Computed values

A surface F atom (bonded to 2 Hf; 1.4 Å below the adsorbate-free surface's top heavy atom) beside intact adsorbed Ta(NMe2)5 on surface-fluorinated (1̄11)-oriented monoclinic HfO₂ (fluorine areal density 18.3 nm⁻²) (θ = 0.76 nm⁻²) was studied in r²SCAN+rVV10 (remark: the surface is metastable, as it has a lower form; a bond of the surface opens), where its shortest F–Hf bond length equals 2.04 Å and its longest F-Hf bond distance equals 2.15 Å. Within rev-vdW-DF2, the band of the bend of CH bonded to two C and Rh (mixed with the C-C stretch of CH bonded to two C and Rh; the 3rd highest in wavenumber of 6 such; 2 modes per cell) at the reacting site before the step C5H5* + H* → CpH (earlier: CpH dissociates at a bond to H) on bare Rh(111) (1.0 nm² cell) (remark: such values missed their lab check in r2SCAN+rVV10) is found to have a mean harmonic wavenumber weighted by IR intensity of 1028 cm⁻¹. Vanadium on the Ti site in anatase titanium dioxide in I4₁/amd, tetragonal (charge 0, spin 1/2, about Cs symmetry, nucleus: O with 2 Ti at 1.91 to 1.96 Å and 1 V at 2.00 Å, 2.0 Å from the atom with the most spin) was studied in HSE06 hybrid DFT, where its ¹⁷O A_iso equals 3.39 MHz, its anisotropic ¹⁷O hyperfine coupling constant b (A∥ = a + 2b) equals -1.05 MHz, its nuclear quadrupole coupling constant of ¹⁷O equals -1.94 MHz, its EFG asymmetry (Vxx − Vyy)/Vzz equals 0.52, its Voronoi spin population of the atom equals -0.001 electrons and its s-projected spin magnetization within the atom's PAW sphere equals -0.001 electrons. The reaction Ga-O + H2 → Ga-H + H-O of one molecule with one Ga-O bond in Ga₂O₃ in the amorphous state (for one 1.79 Å Ga–O bond chosen for its low-energy transition state, attacked Ga coordinated by 4 O, leaving O by 2 Ga, Ga–O–Ga angle 103°) was studied in r²SCAN+rVV10 (remark: this method missed its lab check on reaction energies; a learned potential made the glass; other bonds change too; the search is unsure in glasses with a metal; reducing the cations instead may be far more favourable; includes a lasting rearrangement of the glass), where its ΔG_rxn (25 °C, each gas at 1 bar) equals 0.24 eV, its ΔG_rxn (400 °C, each gas at 1 bar) equals 0.73 eV and its ΔG_rxn (900 °C, each gas at 1 bar) equals 1.37 eV. Within RPBE, Y impurity at the Σ9 (114)[11̄0] symmetric tilt grain boundary in body-centered cubic Mo (area per solute atom of 0.84 nm²) (remark: only its sign in r2SCAN was checked against measurements) is found to have a Rice-Wang ΔW_sep per solute, no solute migration to a better surface site after cleavage (< 0 embrittling) of -0.60 eV. Within HSE06 ΔSCF on r²SCAN+rVV10 geometries, a Cl atom (in Cl4Ta; bonded to Ta, and to In of the surface; Cl-Ta 2.85 Å, Cl-surface In 2.52 Å) of reacted TaCl5 (split into Cl4Ta (on In and O) and Cl (on In)) on clean bixbyite In₂O₃(111) surface (θ = 0.56 nm⁻²) (remark: not checked against measurements; other products may be lower) is found to have a Cl 2p3/2 binding energy shift with respect to the mean Cl bonded to Ta in the free TaCl₅ molecule (5 atoms) of -2.56 eV. Within binary-encounter-Bethe (BEB) theory on Hartree-Fock orbitals with an ωB97M-V threshold, gaseous CoH(cod) (name: (1,5-cyclooctadiene)hydridocobalt) (remark: not checked against measurements; a ground state's spin is unsure) is found to have a total electron impact ionisation cross-section at 50 eV of 20.3 Å², a total electron impact ionisation cross-section at 70 eV of 21.8 Å², a total electron impact ionisation cross-section at 100 eV of 21.6 Å², a total electron impact ionisation cross-section at 200 eV of 17.7 Å², a total electron impact ionisation cross-section at 500 eV of 10.8 Å² and a total electron impact ionisation cross-section at 1000 eV of 6.65 Å². Within DD-PBE0 on HSE06 geometries, Ga_Al-S_N in wurtzite aluminum nitride in P6₃mc, hexagonal (charge 0, spin 1/2, about Cs symmetry, nucleus: Al with 4 N at 1.87 to 1.90 Å, 4.93 Å from the atom with the most spin, mean of 2 alike) is found to have a ²⁷Al quadrupolar coupling constant of 2.28 MHz and a Voronoi spin population of the atom of 0.009 electrons.